Simulation summary

DFT-PBEsol gives RhCu6Pt (No. 187) a C33 of 317.1 GPa, a C44 of 42.01 GPa, a Hill-averaged Poisson ratio of 0.396, a longitudinal sound velocity vl (polycrystalline) of 4.673 km/s, an isotropic aggregate VS of 1.941 km/s and a Debye temperature from elastic constants of 284.2 K.